{"compound": "surface-hydroxylated m-HfO2(001) (7.6 OH_br/nm²)", "system": "Cl atom (bonded to Cl, and to Hf of the surface; accepting an H bond from O) of intact adsorbed Cl2, adsorbed at an areal density of 0.95/nm²", "method": "HSE06 ΔSCF on r2SCAN+rVV10 geometries", "remark": "its lab check passed, but had no case like this; less sure, as electrons probably drifted into a level that the hole pulls down", "BE(Cl 2p3/2) relative to E_vac of the surface prior to adsorption (single-line experimental calibration) [eV]": 206.15}
{"compound": "hydroxylated wurtzite ZnO(10-10) slab with surface densities of 3.0 terminal OH, 3.0 bridging OH and 3.0 H2O per nm²", "system": "Cl atom (in Cl3Ti; bonded to Ti; one of 3 alike) of the adsorbed product of the step O-H* + TiCl4 → O-TiCl3* + HCl, adsorbed at an areal density of 0.75/nm²", "method": "PBEsol ΔSCF on r2SCAN+rVV10 geometries", "remark": "its lab check passed, but had no case like this; the product may have lower forms", "BE(Cl 2p3/2) relative to E_vac of the surface prior to adsorption (single-line experimental calibration) [eV]": 202.49}
{"compound": "clean (100)-oriented TiN surface", "system": "Cl atom (bonded to Sn, and to Ti of the surface; one of 4 alike) of intact adsorbed SnCl4, adsorbed at an areal density of 0.86/nm²", "method": "r2SCAN ΔSCF on r2SCAN+rVV10 geometries", "remark": "its lab check passed, but had no case like this", "BE(Cl 2p3/2) relative to the Fermi edge with single-line experimental calibration [eV]": 198.95}
{"compound": "(2×1)-reconstructed Si(100) surface with each dimer atom capped by one Cl", "system": "surface Cl atom (bonded to Al of the adsorbate; 0.9 Å above the adsorbate-free surface's top heavy atom) beside reacted Al(NMe2)3 (turned into C6H18AlClN3 (with Cl from the slab, on Si)), adsorbed at an areal density of 0.85/nm²", "method": "r2SCAN ΔSCF on r2SCAN+rVV10 geometries", "remark": "its lab check passed, but had no case like this; other products may be lower", "BE(Cl 2p3/2) relative to E_vac of the surface prior to adsorption (single-line experimental calibration) [eV]": 203.55}
{"compound": "clean (110)-oriented InP surface", "system": "Cl atom (in Cl3Si; bonded to Si; Cl-Si 2.06 Å; one of 2 alike) of the adsorbed product of the step Si2Cl6 → SiCl3* + SiCl3* (SiCl3 = trichlorosilyl), adsorbed at an areal density of 0.68/nm²", "method": "PBEsol ΔSCF on r2SCAN+rVV10 geometries", "remark": "its lab check passed, but had no case like this; the product may have lower forms", "BE(Cl 2p3/2) relative to E_vac of the surface prior to adsorption (single-line experimental calibration) [eV]": 204.32}
{"compound": "pristine (0001) facet of α-phase Al2O3", "system": "Cl atom (bonded to Nb; Cl-Nb 2.37 Å) of intact adsorbed NbCl5, adsorbed at an areal density of 0.73/nm²", "method": "HSE06 ΔSCF on r2SCAN+rVV10 geometries", "remark": "its lab check passed, but had no case like this; at best metastable, as a reacted form is lower; less sure, as electrons probably drifted into a level that the hole pulls down", "BE(Cl 2p3/2) relative to E_vac of the surface prior to adsorption (single-line experimental calibration) [eV]": 203.42}
{"compound": "bare MgO(100)", "system": "Cl atom (bonded to Si, and to Mg of the surface; Cl-Si 2.29 Å, Cl-surface Mg 2.49 Å; one of 2 alike) of intact adsorbed SiHCl3, coverage 0.71 per nm²", "method": "PBEsol ΔSCF on r2SCAN+rVV10 geometries", "remark": "its lab check passed, but had no case like this; a bond of the surface opens", "BE(Cl 2p3/2) relative to E_vac of the surface prior to adsorption (single-line experimental calibration) [eV]": 203.23}
{"compound": "adsorbate-free In2O3(111) in the bixbyite structure", "system": "Cl atom (bonded to 2 In of the surface) of reacted HfCl4 (split into Cl3Hf (on In and O) and Cl (on In)), adsorbed at an areal density of 0.56/nm²", "method": "HSE06 ΔSCF on r2SCAN+rVV10 geometries", "remark": "its lab check passed, but had no case like this; other products may be lower", "BE(Cl 2p3/2) relative to E_vac of the surface prior to adsorption (single-line experimental calibration) [eV]": 203.28}
{"compound": "pristine Rh(111)", "system": "Cl atom (in Cl2MoO; bonded to Mo, and to Rh of the surface) of reacted MoOCl4 (split into Cl2MoO (on Rh) and 2 × Cl (on Rh)), adsorbed at an areal density of 1.01/nm²", "method": "PBEsol ΔSCF on r2SCAN+rVV10 geometries", "remark": "its lab check passed, but had no case like this; other products may be lower", "BE(Cl 2p3/2) relative to the Fermi edge with single-line experimental calibration [eV]": 198.78}
{"compound": "(2×1)-reconstructed Si0.5Ge0.5(100) with each dimer atom capped by a single Cl", "system": "Cl atom (bonded to Si of the surface) of reacted ClF3 (split into Cl (on Si) and 3 × F (on Si)), adsorbed at an areal density of 0.82/nm²", "method": "HSE06 ΔSCF on r2SCAN+rVV10 geometries", "remark": "one random arrangement of the alloy; other products may be lower", "BE(Cl 2p3/2) relative to E_vac of the surface prior to adsorption (single-line experimental calibration) [eV]": 205.38}
{"compound": "bare monoclinic-phase ZrO2 (-111) substrate", "system": "Cl atom (in Cl3Ge; bonded to Ge) of reacted GeCl4 (split into Cl3Ge (on O and Zr) and Cl (on Zr)), adsorbed at an areal density of 0.75/nm²", "method": "HSE06 ΔSCF on r2SCAN+rVV10 geometries", "remark": "its lab check passed, but had no case like this; other products may be lower", "BE(Cl 2p3/2) relative to E_vac of the surface prior to adsorption (single-line experimental calibration) [eV]": 205.56}
{"compound": "clean Ge(100)-p(2×2) with buckled dimers", "system": "Cl atom (in Cl3Si; bonded to Si; one of 6 alike) of the adsorbed product of the step Si2Cl6 → SiCl3* + SiCl3* (SiCl3 = trichlorosilyl), adsorbed at an areal density of 0.78/nm²", "method": "r2SCAN ΔSCF on r2SCAN+rVV10 geometries", "remark": "its lab check passed, but had no case like this; the product may have lower forms", "BE(Cl 2p3/2) relative to E_vac of the surface prior to adsorption (single-line experimental calibration) [eV]": 204.32}
{"compound": "AlN(0001) slab with three F adatoms per four first-layer Al atoms", "system": "Cl atom (bonded to Zr; one of 2 alike) of intact adsorbed ZrCl4, adsorbed at an areal density of 1.00/nm²", "method": "PBEsol ΔSCF on r2SCAN+rVV10 geometries", "remark": "its lab check passed, but had no case like this; the slab has an unscreened polarization field; the slab's own field lowers the top's lines by roughly 0.55 eV against the substrate's; a bond of the surface opens", "BE(Cl 2p3/2) relative to E_vac of the surface prior to adsorption (single-line experimental calibration) [eV]": 204.92}
{"compound": "pristine Ta(110)", "system": "Cl atom (bonded to 3 Ta of the surface; one of 2 alike) of reacted SiHCl3 (split into ClSi (on Ta), H (on Ta) and 2 × Cl (on Ta)), adsorbed at an areal density of 0.81/nm²", "method": "PBEsol ΔSCF on r2SCAN+rVV10 geometries", "remark": "its lab check passed, but had no case like this; other products may be lower", "BE(Cl 2p3/2) relative to the Fermi edge with single-line experimental calibration [eV]": 199.68}
{"compound": "clean cubic TaN(100) in a distorted geometry", "system": "Cl atom (bonded to B) of intact adsorbed BCl3, adsorbed at an areal density of 0.65/nm²", "method": "PBEsol ΔSCF on r2SCAN+rVV10 geometries", "remark": "its lab check passed, but had no case like this; the thin slab distorts; the surface is metastable, as it has a lower form; the slab is probably too thin, so it may be 0.4 eV off; a bond of the surface opens", "BE(Cl 2p3/2) relative to the Fermi edge with single-line experimental calibration [eV]": 200.22}
{"compound": "pristine NiSi(010) in the Pnma setting with b as the smallest lattice parameter", "system": "Cl atom (bonded to Al, and to Si of the surface) of intact adsorbed AlMeCl2, adsorbed at an areal density of 0.89/nm²", "method": "PBEsol ΔSCF on r2SCAN+rVV10 geometries", "remark": "its lab check passed, but had no case like this; the thin slab distorts; the surface is metastable, as it has a lower form; at best metastable, as a reacted form is lower", "BE(Cl 2p3/2) relative to the Fermi edge with single-line experimental calibration [eV]": 199.48}
{"compound": "Ir(111)-(2×2)-O (θ = 1/4, fcc sites)", "system": "Cl atom (bonded to W, and to Ir of the surface; Cl-W 2.82 Å, Cl-surface Ir 2.34 Å) of intact adsorbed WOCl4, adsorbed at an areal density of 0.98/nm²", "method": "PBEsol ΔSCF on r2SCAN+rVV10 geometries", "remark": "its lab check passed, but had no case like this; partly dissociated, with a bond stretched by over 18%; at best metastable, as a reacted form is lower; a bond of the surface opens", "BE(Cl 2p3/2) relative to the Fermi edge with single-line experimental calibration [eV]": 197.57}
{"compound": "bare Pt(111)", "system": "Cl atom (in BCl2; bonded to B, and to Pt of the surface) of the adsorbed product of the step BCl3 → BCl2* + Cl*, coverage 0.94 per nm²", "method": "RPBE ΔSCF on r2SCAN+rVV10 geometries", "remark": "its lab check passed, but had no case like this; the program warned about the relaxation's electronic state; the product may have lower forms", "BE(Cl 2p3/2) relative to the Fermi edge with single-line experimental calibration [eV]": 198.56}
{"compound": "Si-terminated bare CoSi2(111) surface (outermost trilayer Si-Co-Si)", "system": "Cl atom (bonded to W; Cl-W 2.30 Å) of intact adsorbed WCl5, adsorbed at an areal density of 0.91/nm²", "method": "RPBE ΔSCF on r2SCAN+rVV10 geometries", "remark": "its lab check passed, but had no case like this; may be in another magnetic state; at best metastable, as a reacted form is lower", "BE(Cl 2p3/2) relative to the Fermi edge with single-line experimental calibration [eV]": 197.94}
{"compound": "bare Al(111)", "system": "Cl atom (in Cl5Si2; bonded to Si, and to Al of the surface) of reacted Si2Cl6 (split into Cl5Si2 (on Al) and Cl (on Al)), coverage 0.91 per nm²", "method": "r2SCAN ΔSCF on r2SCAN+rVV10 geometries", "remark": "its lab check passed, but had no case like this; other products may be lower", "BE(Cl 2p3/2) relative to the Fermi edge with single-line experimental calibration [eV]": 199.40}
{"compound": "hydroxylated (001) surface of anatase TiO2 with 4.7 terminal OH groups per nm²", "system": "Cl atom (bonded to Si, and to Ti of the surface) of intact adsorbed SiH2Cl2, adsorbed at an areal density of 0.78/nm²", "method": "HSE06 ΔSCF on r2SCAN+rVV10 geometries", "remark": "its lab check passed, but had no case like this; the real surface's full reconstruction is left out; partly dissociated, with a bond stretched by over 18%", "BE(Cl 2p3/2) relative to E_vac of the surface prior to adsorption (single-line experimental calibration) [eV]": 204.23}
{"compound": "(101) surface of α-cristobalite SiO2 with a single-silanol density of 4.9 nm⁻²", "system": "Cl atom (in Cl3H2NTa; bonded to Ta; accepting an H bond from O; one of 3 alike) of the adsorbed product of the step O-TaCl4* + NH3 → O-TaCl3(NH2)* + HCl (earlier: TaCl5 binds at O-H and loses Cl as HCl), adsorbed at an areal density of 0.61/nm²", "method": "PBEsol ΔSCF on r2SCAN+rVV10 geometries", "remark": "its lab check passed, but had no case like this; the product may have lower forms", "BE(Cl 2p3/2) relative to E_vac of the surface prior to adsorption (single-line experimental calibration) [eV]": 204.61}
{"compound": "pristine Cu(100)", "system": "Cl atom (in ClH2Si; bonded to Si, and to Cu of the surface) of reacted SiH2Cl2 (split into ClH2Si (on Cu) and Cl (on Cu)), adsorbed at an areal density of 0.99/nm²", "method": "PBEsol ΔSCF on r2SCAN+rVV10 geometries", "remark": "its lab check passed, but had no case like this; other products may be lower", "BE(Cl 2p3/2) relative to the Fermi edge with single-line experimental calibration [eV]": 199.20}
{"compound": "clean diamond(100)-(2×1) surface with symmetric dimers", "system": "Cl atom (in CH2AlCl; bonded to Al) of reacted AlMe2Cl (split into CH2AlCl (on C), CH3 (on C) and H (on C)), adsorbed at an areal density of 0.99/nm²", "method": "HSE06 ΔSCF on r2SCAN+rVV10 geometries", "remark": "its lab check passed, but had no case like this; other products may be lower", "BE(Cl 2p3/2) relative to E_vac of the surface prior to adsorption (single-line experimental calibration) [eV]": 205.25}
{"compound": "pristine Mo(110)", "system": "Cl atom (bonded to W) of intact adsorbed WCl5, adsorbed at an areal density of 0.89/nm²", "method": "RPBE ΔSCF on r2SCAN+rVV10 geometries", "remark": "its lab check passed, but had no case like this; at best metastable, as a reacted form is lower; a charge-transfer final state, so the main line may lie higher", "BE(Cl 2p3/2) relative to the Fermi edge with single-line experimental calibration [eV]": 197.40}
{"compound": "HfO2/Ge(001)", "system": "added Cl atom (bonded to 1 Ge at 2.11 Å; 0.9 Å into the amorphous HfO2 from the interface) at a Ge dangling bond (backed by two Ge and one O) with added Cl (charge 0; 0.1 Å into the amorphous HfO2 from the interface) in a stack", "method": "r2SCAN ΔSCF on HSE06 geometries", "remark": "atoms' shifts narrowly missed their lab check; one small model of the interface", "Cl 2p3/2 BE (vs. Ge VBM, calibrated to one measured peak) [eV]": 198.55}
{"compound": "pristine Au(111)", "system": "Cl atom (in Cl4Mo; bonded to Mo; Cl-Mo 2.31 Å) of the adsorbed product of the step MoCl5 → MoCl4* + Cl*, adsorbed at an areal density of 0.86/nm²", "method": "r2SCAN ΔSCF on r2SCAN+rVV10 geometries", "remark": "its lab check passed, but had no case like this; the real surface's full reconstruction is left out; the product may have lower forms", "BE(Cl 2p3/2) relative to the Fermi edge with single-line experimental calibration [eV]": 197.76}
{"compound": "pristine W(110)", "system": "Cl atom (in Cl2Nb; bonded to Nb, and to W of the surface; one of 2 alike) of reacted NbCl5 (split into Cl2Nb (on W) and 3 × Cl (on W)), adsorbed at an areal density of 0.88/nm²", "method": "RPBE ΔSCF on r2SCAN+rVV10 geometries", "remark": "its lab check passed, but had no case like this; other products may be lower", "BE(Cl 2p3/2) relative to the Fermi edge with single-line experimental calibration [eV]": 199.11}
{"compound": "HfO2/SiO2/Si0.5Ge0.5(001) (channel strained to Si)", "system": "added Cl atom (bonded to 1 Si at 2.07 Å; 0.4 Å into the amorphous SiO2 from the Si0.5Ge0.5/SiO2 interface at the channel's upper face) at a Si dangling bond (backed by one Ge, one O and one Si) with added Cl (charge 0; 0.2 Å into the Si0.5Ge0.5 from the Si0.5Ge0.5/SiO2 interface at the channel's upper face) in a stack", "method": "r2SCAN ΔSCF on HSE06 geometries", "remark": "atoms' shifts narrowly missed their lab check; one small model of the interface; the alloy is an ordered stand-in", "chlorine 2p3/2 core-electron binding energy (ref. Si0.5Ge0.5 VBM, single-line experimental calibration) [eV]": 199.22}
{"compound": "adsorbate-free β-Ga2O3(010)", "system": "Cl atom (in Cl2HSi; bonded to Si) of reacted SiHCl3 (split into Cl2HSi (on Ga and O) and Cl (on Ga)), adsorbed at an areal density of 0.73/nm²", "method": "HSE06 ΔSCF on r2SCAN+rVV10 geometries", "remark": "its lab check passed, but had no case like this; the surface is metastable, as it has a lower form; other products may be lower", "BE(Cl 2p3/2) relative to E_vac of the surface prior to adsorption (single-line experimental calibration) [eV]": 206.43}
{"compound": "adsorbate-free β-Si3N4(0001)", "system": "Cl atom (bonded to Si; Cl-Si 2.20 Å) of intact adsorbed Si2Cl6, adsorbed at an areal density of 0.67/nm²", "method": "PBEsol ΔSCF on r2SCAN+rVV10 geometries", "remark": "its lab check passed, but had no case like this; the surface is metastable, as it has a lower form; partly dissociated, with a bond stretched by over 18%; at best metastable, as a reacted form is lower", "BE(Cl 2p3/2) relative to E_vac of the surface prior to adsorption (single-line experimental calibration) [eV]": 203.71}
{"compound": "GaN(10-10), with one OH on each top Ga and one H on each top N", "system": "Cl atom (bonded to Ga of the surface; accepting an H bond from O) of reacted SiMe3Cl (split into C3H10OSi (with OH from the slab, with no bond to the surface) and Cl (on Ga)), coverage 1.01 per nm²", "method": "r2SCAN ΔSCF on r2SCAN+rVV10 geometries", "remark": "its lab check passed, but had no case like this; other products may be lower", "BE(Cl 2p3/2) relative to E_vac of the surface prior to adsorption (single-line experimental calibration) [eV]": 203.91}